DFT results

MACE-MPA-0+D3(BJ) (machine-learned potential) gives CuF6Pb (space group P-1) (+1.5% shear strain between [001] and [100]) an energy relative to the unstrained cell of 0.440 meV/atom and a shear stress of 0.660 GPa. MACE-MPA-0 (machine-learned potential) gives CuPt-ordered Ga0.5Al0.5As (-4.5% uniaxial strain along [0001]) an energy relative to the unstrained cell of 18.07 meV/atom and a uniaxial stress, positive in tension of -5.391 GPa. PET-OMat-S (machine-learned potential) predicts that FeGaO3 (space group R-3) (-4.5% uniaxial strain along [1-100], other dimensions held) has an energy relative to the unstrained cell of 23.58 meV/atom and a uniaxial stress, positive in tension of -17.01 GPa. MACE-MPA-0+D3(BJ) (machine-learned potential) predicts that LiGaO2 (space group Pna21) (-1.5% uniaxial strain along [010]) has an energy relative to the unstrained cell of 0.863 meV/atom and a uniaxial stress, positive in tension of -1.705 GPa. PET-OMAD-S+D3(BJ) (machine-learned potential) gives ordered In1.25Al0.75NP (space group P3m1) (+3% biaxial strain in the (0001) plane) an energy relative to the unstrained cell of 14.82 meV/atom and a mean in-plane stress, positive in tension of 4.313 GPa. PBEsol predicts that CaLi2O4Si (space group P3121) (+2.4% uniaxial strain along [0001], other dimensions held) has an energy relative to the unstrained cell of 3.271 meV/atom and a uniaxial stress, positive in tension of 4.516 GPa. GFN1-xTB (tight binding) predicts that 3C-CSi (space group F-43m) (+2.4% uniaxial strain along [001], other dimensions held) has an energy relative to the unstrained cell of 6.568 meV/atom and a uniaxial stress, positive in tension of 7.714 GPa. PET-MAD-S 1.6 (machine-learned potential) gives CoIrNi2Si4 (space group Pm) (+1.2% biaxial strain in the (001) plane) an energy relative to the unstrained cell of 3.349 meV/atom and a mean in-plane stress, positive in tension of 3.509 GPa. SevenNet-l3i5 (machine-learned potential) gives GeIn2O7Si (space group Cm) (+2% uniaxial strain along [010]) an energy relative to the unstrained cell of 1.744 meV/atom and a uniaxial stress, positive in tension of 2.179 GPa. PBEsol gives InNbO4 (space group Cmmm) (+3.6% biaxial strain in the (010) plane, other dimensions held) an energy relative to the unstrained cell of 52.00 meV/atom and a mean in-plane stress, positive in tension of 17.50 GPa. PET-MAD-S 1.6 (machine-learned potential) gives NbO6Sr2Ti (space group P4/mmm) (-1.6% uniaxial strain along [001]) an energy relative to the unstrained cell of 3.206 meV/atom and a uniaxial stress, positive in tension of -5.226 GPa. PBEsol+D3(BJ) gives AlN (space group Fm-3m) (-2% biaxial strain in the (001) plane) an energy relative to the unstrained cell of 12.69 meV/atom and a mean in-plane stress, positive in tension of -12.48 GPa. PBEsol gives Nb2CN (space group R-3m) (-2.25% biaxial strain in the (0001) plane, other dimensions held) (remark: doubtful) an energy relative to the unstrained cell of 27.05 meV/atom. PBEsol gives ordered Sn0.5Ge2Si0.5N4 (space group Pm) (-1.6% uniaxial strain along [100]) an energy relative to the unstrained cell of 1.630 meV/atom and a uniaxial stress, positive in tension of -2.453 GPa. LDA predicts that a 2D sheet of In2S4Zn (-3% uniaxial strain along a shortest lattice vector) has an energy relative to the unstrained cell of 5.049 meV/atom and a uniaxial stress, positive in tension of -3.039 N/m. PBE gives AuRbSe (space group Cmcm) (+1.5% shear strain between [001] and [010]) an energy relative to the unstrained cell of 0.186 meV/atom and a shear stress of 0.111 GPa.